DFT results

We ran rSCAN on lithium at a substitutional site (Li_B) (6-fold site) in α-B (substituted fraction x = 1/48) (remark: doubtful: it includes the strain energy of another functional's geometry) and found that its ΔE_sub is 4.00 eV.
When the (10-10) face of Ga2Hf6Pd [P-62m] (20.2 Å thick) is calculated with DFT (PBEsol), the electronic DOS in a window of about ±0.2 eV centered on the Fermi energy is 1.014 states/eV per atom.
We ran DFT (r2SCAN) on a neutral sulfur vacancy (V_S) (site 2 of 4) in S4Te3Zn7 [R3m] (42-atom cell, chemical potentials of the pure elements) and found that its defect formation energy is 4.22 eV.
When a neutral antimony antisite on the phosphorus site (Sb_P) (site 4 of 6) in Al4Ga3P6Sb [R3m] (42-atom cell, chemical potentials of the pure elements) is calculated with hybrid DFT (HSE06) (remark: doubtful: it includes the strain energy of another functional's geometry), the defect formation energy is 0.88 eV.
When Pd3Ta [P2_1/m] is calculated with DFT (PBEsol), the electronic DOS in a window of about ±0.4 eV centered on the Fermi energy is 0.433 states/eV per atom.
We ran GW (G0W0 from HSE06) on a tin dopant on a silicon site (Sn_Si) in Ge2HfN8Si3 [R-3m] (substituted fraction x = 1/6) and found that its theoretical width of the largest electronic gap close to EF is 2.656 eV and its theoretical electronic gap between occupied and empty levels is 2.656 eV.
When a neutral sulfur antisite on the molybdenum site (S_Mo) in MoS8W3 [P-6m2] (48-site supercell) is calculated with r²SCAN+D3(BJ), the average outward movement of the atoms coordinating the defect site is 0.025 angstrom and the maximum host-atom displacement is 0.057 angstrom.
When an aluminum dopant on a tin site (Al_Sn) (site 2 of 3) in AuCu2Sn3 [P-3m1] (substituted fraction x = 1/18) is calculated with PET-OMat-S (machine-learned potential), the ΔE_sub is -0.09 eV.
When Bi2FeHfO6 [P2_1/c] is calculated with r²SCAN+rVV10, the largest on-site spin moment is 3.537 μ_B.
We ran hybrid DFT (HSE06) on a (100)-oriented slab of GeK2MgSe4 (slab thickness of about 12 Å, indexed in the ordered cell, Se atoms nearest the surface replaced with Te) and found that its electron affinity is 3.71 eV.
When a chromium dopant on a titanium site (Cr_Ti) in rhombohedral BaO3Ti [R3m] (doped with 25% chromium) is calculated with DFT (r2SCAN) (remark: doubtful), the largest on-site spin moment is 1.684 μ_B.
We ran PET-OMAD-S+D3(BJ) (machine-learned potential) on a phosphorus dopant on a tellurium site (P_Te) (next to 1 Al) in AlLaTe2 [Pm] (substituted fraction x = 1/12) and found that its ΔE_sub is 0.21 eV.
When a neutral tin antisite on the indium site (Sn_In) in Ga2In2O8Sn [C2/m] (39-atom cell, chemical potentials of the pure elements) is calculated with hybrid DFT (HSE06) (remark: doubtful: it includes the strain energy of another functional's geometry), the defect formation energy is 1.33 eV.
When Cu5Ni [C2/m] is calculated with DFT (r2SCAN), the shortest interatomic contact is 2.494 angstrom.
We ran SG4 on the (10-10) face of AlCaMg [P-62m] (6.8 Å thick) and found that its work function Φ is 2.88 eV.
We ran hybrid DFT (HSE06) on a neutral hydrogen interstitial (H_i) in GePd3Y4 [Pmm2] (32-site supercell) and found that its electronic DOS in a window of about ±0.4 eV centered on the Fermi energy is 0.516 states/eV per atom.